## C1 Si5 (Cm)
hybrid DFT (HSE06) results
N(E) within ~0.4 eV of E$_F$: 0.016 states/eV per atom

## Ag1 Ca2 Mg3 (P6$_3$/mmc), Pb$_{\mathrm{Ag}}$, 1 out of 6
DFT-LDA results
N(E) within ~0.4 eV of E$_F$: 0.601 states/eV per atom